DFT results

At the DFT (r2SCAN) level, a neutral Ge vacancy in La3Pd4Ge4 (Immm) (site 4i at 0 0 0.45, Ge-rich) shows a formation energy of the unrelaxed defect of 2.35 eV and a net moment change of 0.0 Bohr magnetons.
According to DFT (r2SCAN), a dilute P dopant in dinickel silicide (Pnma) (remark: it replaces Si) has a solution energy referenced to the solute chemical potential at saturation of 0.42 eV and a ΔV of 0.2 Å³ per solute atom.
According to r²SCAN+rVV10, Vac_N⁰ in hexagonal boron nitride (N-rich) has a formation energy of the unrelaxed defect of 8.44 eV and a net moment change of 1 Bohr magnetons.
At the DFT (r2SCAN) level, the (011) facet of CuKS₃U (Cmcm) (Cu-terminated, with 2 S beneath) shows an outward displacement of the outermost Cu atoms relative to the slab centre of -0.40 Å.
According to DFT (r2SCAN), Vac_Ca⁰ in Al₂C₂Ca (P3̄m1) (Ca-rich) has a formation energy of the unrelaxed defect of 5.23 eV and a net moment change of 0.0 Bohr magnetons.
At the hybrid DFT (HSE06) level, the Be_Si–Fᵢ center in 4H-carborundum (remark: the host may rearrange around Be_Si–F_i(+1); Be_Si–F_i can rearrange into a lower defect) shows an ε(0/1+) − E_v of 0.28 eV and an E_c − ε(0/1+) of 2.86 eV.
At the DFT (r2SCAN) level, the (101̄1) facet of AuGaHf (P6̄m2) (Ga-terminated, with Hf beneath and, on the other side, Au-terminated, with Hf beneath) shows an avg. surface energy γ_s of 1.80 J m⁻² and a mean surface stress (f_xx + f_yy)/2 (tension positive) of 1.0 N/m.
According to r²SCAN with HSE06 band edges, Liᵢ in α-potassium hydrogen fluoride (I4/mcm) (in the growth that favours it most) has a midgap formation energy of 1.23 eV.